crystal & space group & functional & single-crystal elastic constant C13 [GPa] & single-crystal elastic constant C33 [GPa] & single-crystal elastic constant C44 [GPa] & VRH Poisson's ratio & polycrystalline longitudinal elastic wave velocity v_l [km/s] & polycrystalline shear wave velocity [km/s] \\
\hline
ScLuLa2O6 & P-6m2 & PBEsol & 99.89 & 204.0 & 71.88 & 0.314 & 5.899 & 3.070 \\